## CsLiCdO2 (P-1), (010) surface, 16.9 Å film
r²SCAN results
EA: 2.0 eV

## RaPo₃(100) (P4/mbm), d_slab = 16.5 Å
HSE results
EA: 3.9 eV

## Sb₂SeTe₂ (P2₁/m), two-dimensional crystal, 2 monolayers
HSE06+D3 results
EA: 4.3 eV

## monoclinic Ba₂BiSbO₆(010), d_slab = 9.0 Å
HSE results
EA: 3.5 eV

## BaCdBiF, (100)-oriented slab, film thickness ~9 Å, plane indexed on the ordered lattice
GGA-PBEsol results
EA: 2.5 eV

## CuIrS2 (C2/m), (100) surface, 17.5 Å film
r²SCAN results
EA: 3.5 eV

## calcium magnesium oxide, (010)-oriented slab, thickness of about 9 Å, with substitution of the outermost Mg by Cd
GGA-PBEsol results
EA: 1.8 eV

## SrSnS2 (P21/m), (010) surface, 10.4 Å film
PBEsol+D3(BJ) results
EA: 3.0 eV